First-principles data

formula & symmetry & system & theory & remark & result \\
\hline
the gas-phase dissociative electron attachment e⁻ + Ti(SiH3)(NMe2)3 → Ti(NMe2)3 + SiH3⁻ & - & - & ωB97M-V//ωB97X-D3(BJ) & not checked against measurements & minimum energy thermochemically required for the reaction at 0 K 0.95 eV \\
alpha-BeO & - & B_Be–B_Be pair, charge -2, atom: B with 2 O at 1.40 to 1.62 Å, 1 B at 1.53 Å and 2 Be at 1.97 to 1.99 Å, part of the defect & r²SCAN ΔSCF & such values missed their lab check, which had only other elements & B 1s core-level shift with respect to B_Be in the +1 charge state -6.93 eV; initial-state contribution to the B 1s core-level shift relative to substitutional B on the Be site in charge state +1 -5.85 eV; final-state screening term in ΔEB(B 1s) relative to B_Be(q = +1) -1.08 eV \\
Ga segregated to the coincidence interface between Mo(110) and TiN(001) & - & areal solute density 1/0.84 nm⁻², commensurate 12:10 surface cells, θ = 26.2°, ε(TiN) = -1.9%, -4.1% & r²SCAN & this method missed its lab check; an idealized interface, with no sites tried inside the TiN; the fracture surfaces are metastable & Δ(2γ_int) per solute atom in the Rice-Wang model, solute on the Mo fracture surface (negative = embrittling) -1.87 eV; segregation-induced change in ideal work of fracture per unit area, solute ending up on the Mo fracture surface -0.36 J/m² \\
bare TiN(100) & - & adsorbed product of the step ZnEt2 → ZnEt* + Et*, coverage 0.86 per nm² & r²SCAN on r²SCAN+rVV10 geometries & the product may have lower forms & WF after adsorption 3.41 eV \\
periodic (001) heterostructure of alternating B1-phase MgO and ZnO layers & - & I4/mmm phase, stress-free 2/1 cation-layer sequence, a ≤ b along the pseudocubic axes & PBEsol on r²SCAN+rVV10 geometries & not checked against measurements & average Born effective charge of O along the a axis -2.11 e; average Born effective charge of O along the b axis -2.11 e; mean Z*cc(O) -2.10 e \\
single F atom inserted into amorphous Ru70Ta30 & - & average over structural realizations & r²SCAN & not checked against measurements; the glass itself settled at a site, which makes this unsure; a most stable site has a host atom moved to another place, and a lower one may have been missed; a learned potential made the glass & ZPE contribution to the solution energy at the most stable site, referenced to F2 molecules in the gas phase 0.02 eV \\
Hf on Ga's site with added H near the interface of amorphous Al2O3 on β-Ga2O3(-201) & - & interface 1, 2.3 Å deep in β-Ga2O3 & r²SCAN & one site in one model; its depth differs with its charge; not checked against measurements & passivation reaction energy (negative if exothermic) exchanging atoms with H2 molecules (Fermi level at mid-gap of β-Ga2O3) -0.55 eV \\
glassy TiO2 & - & reaction Ti-O + CH3OH → Ti-OCH3 + H-O of one molecule with one Ti-O bond, a single 1.93 Å bond, picked for its low product energy, between the attacked Ti (bound to 5 O) and the leaving O (bound to 2 Ti, bond angle 155°) & r²SCAN on r²SCAN+rVV10 geometries & barely checked against measurements; a learned potential made the glass; other bonds change too; probably about 0.2 eV too low, to judge by coupled cluster on molecules; the search is unsure in glasses with a metal; the attacked bond doesn't fully break & ΔE‡ relative to the molecule's lowest minimum beside the bond 1.35 eV \\
NbN & No. 187 & added Pt atom, occupying a N site after displacing its N atom & r²SCAN & - & Bader charge on Pt -0.91 e; magnetic moment on the Pt atom 0 μ_B; defect relaxation volume 27.0 Å^3; shortest Pt-N interatomic distance 2.04 angstrom; shortest Pt-Nb interatomic distance 2.42 angstrom \\
the reaction CHCHCCHO* → CHCHCCO* + H* on Ir(100) & - & - & optB88-vdW//rev-vdW-DF2 & not checked against measurements & reaction energy with each species adsorbed separately 0.10 eV \\
sapphire (Al2O3) & - & point defect C_Al, charge state -1 & GGA-PBEsol & - & minimum carbon–oxygen separation r_min 1.28 angstrom; bond-stretching force constant k between C and its nearest O neighbor 34.2 eV/Å²; d(C–O) for the 2nd closest O atom 1.97 angstrom; C–O stretching force constant for the 2nd nearest O atom -0.6 eV/Å²; separation between carbon and its 3rd closest neighbouring oxygen atom 2.17 angstrom; C–O stretching force constant for the 3rd nearest O atom 0.3 eV/Å² \\
atomic Ni incorporated interstitially in silicon-rich a-SiN:H ([H] = 13 at.%) & - & average of the lowest-energy sites of the cells & r²SCAN+rVV10 on r²SCAN geometries & not checked against measurements; the glass is a bond-switching model & (+1/0) donor level above the valence band 0.42 eV \\